Simulation summary

transition-state theory on ωB97M-V//r2SCAN+rVV10 predicts that (1,3-cyclohexadiene)(p-cymene)ruthenium adsorbed on a full inhibitor layer of (dimethylamino)trimethylsilane (bound by SiMe3(NMe2) + H* → SiC3H9* + C2H7N; 2.8 per nm²) on amorphous SiO₂ with 4.1 OH per 100 Å² of surface (1.45 nm² periodic slab, gas held at 10 Pa) (remark: not checked against measurements; one patch of a glass that a learned potential made; the slab has a lower form; with estimated vibrations) has a log10 of the equilibrium fractional coverage by the intact molecule at 250 °C, ignoring reactions of -7.6.
transition-state theory on rev-vdW-DF2//r2SCAN+rVV10 gives (dimethylamino)dimethyl(3,3,3-trifluoropropyl)silane adsorbed on amorphous Si3N4 with 4.3 NH2 and 4.3 NH per nm² (1.16 nm² cell, gas at 10 Pa) (remark: not checked against measurements; one patch of a glass that a learned potential made; the slab has a lower form) a log10 of the equilibrium fractional coverage by the intact molecule at 250 °C, ignoring reactions of -8.3.
transition-state theory on r2SCAN+rVV10 predicts that (cyclopentadienyl)tris(dimethylamido)hafnium adsorbed on a full inhibitor layer of bis(dimethylamino)dimethylsilane (bound by SiMe2(NMe2)2 → SiC4H12N* + C2H6N*; 1.3 per nm²), less one molecule per cell, on bare W(110) surface (1.48 nm² periodic slab, gas held at 10 Pa) (remark: not checked against measurements; with estimated vibrations) has a log10 of the equilibrium fractional coverage by the intact molecule at 250 °C, ignoring reactions of 0.0.
transition-state theory on rev-vdW-DF2//r2SCAN+rVV10 predicts that H2 adsorbed on a full inhibitor layer of aniline (bound by aniline → C6H6N* + ½ H2; 1.9 per nm²) on bare Ru(0001) surface (1.57 nm² periodic slab, gas held at 10 Pa) (remark: r2SCAN+rVV10 missed its lab check on layers' densities and losses) has a log10 of the equilibrium fractional coverage by the intact molecule at 250 °C, ignoring reactions of -6.7.